ZrTa2Fe3 (P4/mmm), +1.2% biaxial strain in the (001) plane by PET-OMat-S (machine-learned potential) => energy difference ΔE with respect to the unstrained lattice 3.679 meV atom⁻¹, average in-plane stress (tensile positive) 3.219 GPa
La3YLu2O9 (P3m1), -3% biaxial strain in the (10-10) plane by SevenNet-0 (machine-learned potential) => energy difference ΔE with respect to the unstrained lattice 5.310 meV atom⁻¹, average in-plane stress (tensile positive) -2.312 GPa
Au4B (R-3m), -2.4% biaxial strain in the (0001) plane, other dimensions held by PET-OMat-S (machine-learned potential) => energy difference ΔE with respect to the unstrained lattice 16.33 meV atom⁻¹, average in-plane stress (tensile positive) -6.966 GPa
Tl3AsS3 (R3m), -1.6% biaxial strain in the (0001) plane by LDA => energy difference ΔE with respect to the unstrained lattice 1.963 meV atom⁻¹, average in-plane stress (tensile positive) -0.807 GPa
stannite Cu$_2$HgSnS$_4$, -3% biaxial strain in the (001) plane by r2SCAN => energy difference ΔE with respect to the unstrained lattice 9.355 meV atom⁻¹, average in-plane stress (tensile positive) -2.305 GPa
Cd$_7$Se$_3$Te$_4$ (R3m, No. 160), +3.6% shear strain between [1-100] and [0001] by SevenNet-0 (machine-learned potential) => energy difference ΔE with respect to the unstrained lattice 1.272 meV atom⁻¹, shear stress σ$_s$ 0.340 GPa
B$_2$AsBi (R3m, No. 160), +1% uniaxial strain along [11-20] by PET-MAD-S 1.6+D3(BJ) (machine-learned potential) => energy difference ΔE with respect to the unstrained lattice 1.008 meV atom⁻¹, uniaxial tensile stress (negative in compression) 1.958 GPa
CaS$_2$C$_2$O$_6$F$_6$ (R-3, No. 148), +1.2% biaxial strain in the (0001) plane by r2SCAN+D3(BJ) (remark: doubtful: the pseudopotential, basis or grid may have caused an error) => energy difference ΔE with respect to the unstrained lattice -0.472 meV atom⁻¹, average in-plane stress (tensile positive) 0.115 GPa